First-principles data

* amorphous InGaZnO4 of low density (5.24 g/cm³), In atom (bonded to 5 O and 1 H; to 6 O without the defect; 2.29 Å from the defect) at an O vacancy holding two H (charge +2; as one H on metal and a hydroxyl; the missing O was bonded to 2 In and 1 Ga; nearest metals Ga at 1.8 Å, In at 2.3 Å, In at 2.4 Å, Ga at 3.2 Å and In at 3.4 Å): LAK on r2SCAN geometries (remark: such values missed their lab check, which had only other elements; a learned potential made the glass) ¹¹⁵In quadrupolar coupling constant C_Q -148 MHz